| compound | system | method | remark | result |
|---|---|---|---|---|
| amorphous mixed oxide of indium, gallium and zinc in the atomic proportions 1:1:2 | Ga atom (with a share of the trapped electrons; neighbours O at 1.82, 1.87 and 1.91 Å; nearest metal Ga at 2.54 Å; 1.75 Å from the defect) at an O vacancy (charge 0; the missing O was bonded to 2 Ga and 1 Zn; nearest metals Ga at 1.5 Å, Ga at 1.7 Å, Zn at 2.0 Å, Zn at 3.5 Å and Ga at 3.6 Å) | LAK on r²SCAN geometries | such values missed their lab check; a learned potential made the glass; the sign means little, as η is near 1 | nuclear quadrupole coupling constant C_Q of ⁷¹Ga 9.0 MHz; quadrupolar asymmetry 0.96 |
| amorphous gallium-zinc oxide (2:1 Ga:Zn) | Ga atom (bonded to 4 O; 3.82 Å from the defect) at interstitial H (charge -1; as a hydroxyl; nearest metals Ga at 2.4 Å, Zn at 2.5 Å, Zn at 2.6 Å, Zn at 2.6 Å and Ga at 2.7 Å) | HSE06 on r²SCAN geometries | such values missed their lab check; a learned potential made the glass; metals trap two of the electrons; includes a lasting rearrangement of the glass | nuclear quadrupole coupling constant C_Q of ⁷¹Ga -18.9 MHz |
| amorphous In-Ga-Zn oxide (In:Ga:Zn = 2:1:2) | Ga atom (bonded to 4 O; 3.20 Å from the defect) at an O vacancy with one H 2.2 Å away (charge -1; as H on metal; the missing O was bonded to 1 In and 3 Zn; the metals nearest to the vacant site are Zn at 1.5 Å, In at 1.9 Å, Zn at 2.4 Å, Zn at 2.5 Å and Zn at 3.7 Å) | HSE06 on r²SCAN geometries | such values missed their lab check; a learned potential made the glass; metals trap two of the electrons, and in HSE06 such forms are almost never as stable as charge +1; the sign means little, as η is near 1 | nuclear quadrupole coupling constant C_Q of ⁷¹Ga 19.2 MHz |
| amorphous In-Ga oxide (In:Ga = 1:2) | Ga atom (bonded to 5 O; to 4 O without the defect; 2.67 Å from the defect) at interstitial H (charge +1; as a hydroxyl; nearest metals Ga at 2.2 Å, Ga at 2.4 Å, Ga at 2.7 Å, Ga at 2.7 Å and Ga at 2.8 Å) | r2SCAN | such values missed their lab check; a learned potential made the glass; includes a lasting rearrangement of the glass | nuclear quadrupole coupling constant C_Q of ⁷¹Ga 25.2 MHz; quadrupolar asymmetry 0.38 |
| amorphous indium-gallium oxide (1:5 In:Ga) | Ga atom (neighbours O at 1.85, 1.89 and 1.93 Å; H at 1.55 Å; nearest metal Ga at 3.06 Å; 1.55 Å from the defect) at interstitial H (charge -1; as H on metal; nearest metals Ga at 1.6 Å, Ga at 2.9 Å, In at 3.4 Å, In at 3.4 Å and Ga at 3.5 Å) | HSE06 on r²SCAN geometries | such values missed their lab check; a learned potential made the glass; usually not the lowest form at this charge; the sign means little, as η is near 1 | nuclear quadrupole coupling constant C_Q of ⁷¹Ga -21.8 MHz; quadrupolar asymmetry 0.97 |
| amorphous mixed oxide of indium, gallium and zinc in the atomic proportions 1:3:6 | Ga atom (bonded to 4 O at 1.81 to 1.92 Å), no defects, quench #5 | r²SCAN with semicore states | such values missed their lab check; a learned potential made the glass | nuclear quadrupole coupling constant C_Q of ⁷¹Ga -21.6 MHz |
| amorphous indium-gallium oxide (1:1 In:Ga) | Ga atom (bonded to 4 O; to 5 O without the defect; 3.01 Å from the defect) at interstitial H (charge +1; as a hydroxyl; nearest metals In at 2.5 Å, Ga at 2.7 Å, In at 2.7 Å, In at 2.8 Å and Ga at 2.9 Å) | LAK on r²SCAN geometries | such values missed their lab check; a learned potential made the glass; the sign means little, as η is near 1 | nuclear quadrupole coupling constant C_Q of ⁷¹Ga 30.8 MHz |
| amorphous Ga2O3 | Ga atom (bonded to 4 O; 3.08 Å from the defect) at an O vacancy holding one H (charge -1; as H on metal; the missing O was bonded to 3 Ga; nearest metals Ga at 1.4 Å, Ga at 1.5 Å, Ga at 2.6 Å, Ga at 2.8 Å and Ga at 3.4 Å) | r2SCAN | such values missed their lab check; a learned potential made the glass; the structure isn't a minimum in HSE06; metals trap two of the electrons | nuclear quadrupole coupling constant C_Q of ⁷¹Ga 29.3 MHz; quadrupolar asymmetry 0.39 |
| amorphous gallium-zinc oxide (1:2 Ga:Zn) | Ga atom (bonded to 4 O; to 5 O without the defect; 2.42 Å from the defect) at an O vacancy (charge 0; the missing O was bonded to 3 Ga; nearest metals Ga at 1.4 Å, Ga at 1.7 Å, Ga at 2.4 Å, Zn at 3.4 Å and Zn at 3.7 Å) | LAK on r²SCAN geometries | such values missed their lab check; a learned potential made the glass; includes a lasting rearrangement of the glass | nuclear quadrupole coupling constant C_Q of ⁷¹Ga -21.9 MHz |
| amorphous gallium-zinc oxide (1:1 Ga:Zn) | Ga atom (bonded to 4 O; 2.63 Å from the defect) at interstitial H (charge -1; as a hydroxyl; nearest metals Zn at 2.5 Å, Ga at 2.5 Å, Zn at 2.5 Å, Ga at 2.6 Å and Ga at 3.0 Å) | LAK on r²SCAN geometries | such values missed their lab check; a learned potential made the glass; metals trap two of the electrons; includes a lasting rearrangement of the glass | nuclear quadrupole coupling constant C_Q of ⁷¹Ga -10.0 MHz |
| amorphous In-Ga-Zn oxide (In:Ga:Zn = 1:3:2) | Ga atom (bonded to 4 O; to 5 O without the defect; 3.21 Å from the defect) at an O vacancy (charge +2; the missing O was bonded to 2 In, 1 Ga and 1 Zn; nearest metals Zn at 2.2 Å, In at 2.3 Å, In at 2.3 Å, Ga at 2.9 Å and Ga at 3.2 Å) | LAK on r²SCAN geometries | such values missed their lab check; a learned potential made the glass | nuclear quadrupole coupling constant C_Q of ⁷¹Ga 12.2 MHz |
| amorphous mixed oxide of indium, gallium and zinc in the atomic proportions 1:4:1 | Ga atom (bonded to 4 O; 2.26 Å from the defect) at an O vacancy (charge +2; the missing O was bonded to 3 Ga; nearest metals Ga at 2.3 Å, Ga at 2.3 Å, Ga at 2.9 Å, Zn at 3.0 Å and Ga at 3.0 Å) | r2SCAN | such values missed their lab check; a learned potential made the glass; includes a lasting rearrangement of the glass | nuclear quadrupole coupling constant C_Q of ⁷¹Ga 22.8 MHz; quadrupolar asymmetry 0.47 |
| amorphous Ga-Zn oxide (Ga:Zn = 5:1) | Ga atom (bonded to 4 O; 3.82 Å from the defect) at an O vacancy with one H 4.0 Å away (charge +1; as H on metal; the missing O was bonded to 3 Ga; the metals nearest to the vacant site are Ga at 1.7 Å, Ga at 2.1 Å, Ga at 2.4 Å, Ga at 3.0 Å and Ga at 3.4 Å) | LAK on r²SCAN geometries | such values missed their lab check; a learned potential made the glass; includes a lasting rearrangement of the glass | nuclear quadrupole coupling constant C_Q of ⁷¹Ga -16.7 MHz |
| amorphous mixed oxide of indium, gallium and zinc in the atomic proportions 1:1:4 | Ga atom (bonded to 4 O at 1.83 to 1.87 Å), no defects, quench #5 | r²SCAN with semicore states | such values missed their lab check; a learned potential made the glass | nuclear quadrupole coupling constant C_Q of ⁷¹Ga 8.8 MHz |
| amorphous In-Ga-Zn oxide (In:Ga:Zn = 3:2:1) | Ga atom (bonded to 4 O; to 5 O without the defect; 2.07 Å from the defect) at an O vacancy (charge +2; the missing O was bonded to 1 In and 2 Ga; nearest metals Ga at 1.9 Å, Ga at 2.1 Å, In at 2.1 Å, In at 3.3 Å and Ga at 3.5 Å) | HSE06 on r²SCAN geometries | such values missed their lab check; a learned potential made the glass; includes a lasting rearrangement of the glass | nuclear quadrupole coupling constant C_Q of ⁷¹Ga -18.3 MHz |
| amorphous InGaZnO4 of low density (5.24 g/cm³) | Ga atom (bonded to 4 O; 3.78 Å from the defect) at an O vacancy with one H 3.1 Å away (charge -1; as H on metal; the missing O was bonded to 1 In, 2 Ga and 1 Zn; the metals nearest to the vacant site are Zn at 1.6 Å, In at 2.0 Å, Ga at 2.3 Å, In at 3.2 Å and Ga at 3.4 Å) | r2SCAN | such values missed their lab check; a learned potential made the glass; it may ionize in a larger cell; metals trap two of the electrons, and in HSE06 such forms are almost never as stable as charge +1 | nuclear quadrupole coupling constant C_Q of ⁷¹Ga 13.8 MHz; quadrupolar asymmetry 0.59 |